Compound, Symmetry, System, Functional, Remark, Result
Se3W, Pm-3m, -, PET-OMAD-S (machine-learned potential), -, incompressibility 85 GPa
Br4Cu5F, I4/mmm, at 3 GPa, WC, -, DOS within ~0.2 eV of EF 0.051 states/eV per atom
Cd2HgTe4Zn, P3m1, P3m1 order with 30% unlike pairs, DFT-LDA, doubtful: it includes the strain energy of another functional's geometry, relative energy vs. the P3m1 ordering with 20% heteroatomic pairs 0.379 meV/atom
Co6CuNb3W3, Cm, -, PET-OMat-S (machine-learned potential), -, lowest ω_opt(Γ) (< 0 if imaginary) 83.84 1/cm
C3GeSi3Sn, Pmm2, -3% uniaxial strain along [100], GGA-PBE, doubtful, energy difference ΔE with respect to the unstrained lattice 10.26 meV/atom
Co2Cs3O5Rb, C2/c, -, PBE+U, -, formation energy -1.50 eV per atom
BiO4Sb, Cmmm, -, GGA-PBE, -, hole effective mass (harmonic mean over directions) 0.712 m₀
AlCMo, P31m, -, PET-MAD-S 1.6 (machine-learned potential), -, incompressibility 201 GPa